GdIn7TeSe19(10-1) in P2_1 / r2SCAN+rVV10 / γ_surf: 0.16 J/m2
ScVRu2(212) in P4/mmm / DFT (r2SCAN) / γ_surf: 2.45 J/m2
Fe2Ga in I4/mmm, (211) surface / DFT (r2SCAN) / γ_surf: 1.94 J/m2
Zr6ON2(011) in Pnnm / DFT (r2SCAN) / γ_surf: 1.93 J/m2
BeZn5P4(011) in Pmmn / DFT (r2SCAN) / γ_surf: 0.40 J/m2
CaMgTeSe(11-20) in R3m / r2SCAN+rVV10 / γ_surf: 0.62 J/m2
CaCuGe2O6(110) in C2/c / r2SCAN+U+rVV10 / γ_surf: 1.07 J/m2
Ba3GeO in Pnma, (001) surface / r2SCAN+rVV10 / γ_surf: 0.63 J/m2
MgHfO3 in R-3, (10-14) surface / DFT (r2SCAN) / γ_surf: 1.20 J/m2
OsIr2 in I4/mmm, (103) surface / r2SCAN+rVV10 / γ_surf: 3.18 J/m2
ZrAsP(10-1) in C2/m / DFT (r2SCAN) / γ_surf: 0.72 J/m2
LaThNiN(101) in Cmcm, without spin polarization / DFT (LDA) / γ_surf: 1.21 J/m2
Ba3PtO4(101) in I4/mmm / DFT (r2SCAN) / γ_surf: 0.80 J/m2
LaCuOSe in P4/nmm, (102) surface / DFT (r2SCAN) / γ_surf: 0.60 J/m2
GaSCl(0001) in P3m1 / r2SCAN+D4 / γ_surf: 0.18 J/m2
BaCuSeCl in P4/nmm, (101) surface / DFT (r2SCAN) / γ_surf: 0.10 J/m2
Zr6CN(10-10) in P-31c / DFT (r2SCAN) / γ_surf: 1.99 J/m2
BeGa2SiAs4(100) in I-4 / DFT (r2SCAN) / γ_surf: 1.12 J/m2
AlZrF7 in P21/c, (010) surface / DFT (r2SCAN) / γ_surf: 0.81 J/m2
Ca4Al6O12(O2) in Fmm2, (331) surface plane / DFT (r2SCAN) (remark: may be polar) / γ_surf: 1.57 J/m2
CaBe2N2 in I4/mcm, (001) surface / DFT (r2SCAN) (remark: may be polar) / γ_surf: 2.12 J/m2
TiTa6Fe6(0001) in R-3m / DFT (r2SCAN) / γ_surf: 2.76 J/m2
PtAlSi(110) in F-43m / DFT (r2SCAN) / γ_surf: 1.52 J/m2
Sc2TaS6 in R-3, (0001) surface / vdW-DF-cx / γ_surf: 0.22 J/m2
KSiIO6 in P312, (0001) surface / r2SCAN+rVV10 / γ_surf: 0.54 J/m2
Ti3C2Bi2(0001) in R-3m / r2SCAN+rVV10 / γ_surf: 0.20 J/m2
Ti3O3N in Pm-3m, (110) surface / r2SCAN+rVV10 / γ_surf: 1.85 J/m2
C14 MoBe2(20-21) in P6_3/mmc / DFT (r2SCAN) / γ_surf: 3.21 J/m2
LuThSi2(001) in C2/c / DFT (r2SCAN) / γ_surf: 1.14 J/m2
TiGe23N32(11-20) in R-3m / DFT (r2SCAN) / γ_surf: 2.21 J/m2
Ag2Ta4O11 in R-3c, (10-14) surface / r2SCAN+rVV10 / γ_surf: 1.40 J/m2
BaSrAlTaO6(211) in F-43m / DFT (r2SCAN) / γ_surf: 1.49 J/m2